With PET-MAD-S 1.6 (machine-learned potential), we obtain for HfRu2B2 in I4/mmm (P = 4 GPa) a wavenumber of the lowest-lying optical phonon at the Brillouin zone centre (negative if imaginary) of 111.2 cm-1.

With DFT-r2SCAN, we obtain for TaZnGaMg in I-4m2 a wavenumber of the lowest-lying optical phonon at the Brillouin zone centre (negative if imaginary) of 113.8 cm-1.

With r²SCAN+D3(BJ)-ATM, we obtain for RbLi2YCl6 in R-3 (P = 6 GPa) a wavenumber of the lowest-lying optical phonon at the Brillouin zone centre (negative if imaginary) of 50.29 cm-1, a mean electronic dielectric constant ε∞ of 2.780, an isotropically averaged refractive index n(λ → ∞) of 1.667 and a double refraction (ne − no) of -0.075.

Calculations on NbTi3Ge2 in I4mm with DFT-HSE06 yield a wavenumber of the lowest-lying optical phonon at the Brillouin zone centre (negative if imaginary) of 119.8 cm-1.

With PET-OMat-S (machine-learned potential), we obtain for CaAgYZn in P4mm a wavenumber of the lowest-lying optical phonon at the Brillouin zone centre (negative if imaginary) of 91.57 cm-1.

Calculations on W3SnS6Se2 in P3m1 with rVV10 yield a wavenumber of the lowest-lying optical phonon at the Brillouin zone centre (negative if imaginary) of 11.71 cm-1.

Calculations on PbCdSn2Sb4 in I-4 ((001) plane strained biaxially by -0.8%) with DFT-r2SCAN yield a wavenumber of the lowest-lying optical phonon at the Brillouin zone centre (negative if imaginary) of 20.15 cm-1.

Calculations on AuAlS2 in P2/c (+2.25% [001] uniaxial strain) with DFT-PBEsol yield a wavenumber of the lowest-lying optical phonon at the Brillouin zone centre (negative if imaginary) of 46.80 cm-1.

With DFT-r2SCAN, we obtain for K2TlTaSe4 in I-42m (cell parameters taken from Rb2TlTaSe4) a wavenumber of the lowest-lying optical phonon at the Brillouin zone centre (negative if imaginary) of 32.61 cm-1, a mean electronic dielectric constant ε∞ of 4.546, an isotropically averaged refractive index n(λ → ∞) of 2.132 and a double refraction (ne − no) of 0.348.

With DFT-HSE06, we obtain for Mg3Zn3S2Se4 in Cm a wavenumber of the lowest-lying optical phonon at the Brillouin zone centre (negative if imaginary) of 54.36 cm-1.

With rVV10, we obtain for Hg3As2I2 in C2/m (P = 1 GPa) a wavenumber of the lowest-lying optical phonon at the Brillouin zone centre (negative if imaginary) of 24.68 cm-1.

With MACE-MPA-0 (machine-learned potential), we obtain for HfZrCGe in P-6m2 a wavenumber of the lowest-lying optical phonon at the Brillouin zone centre (negative if imaginary) of 63.09 cm-1.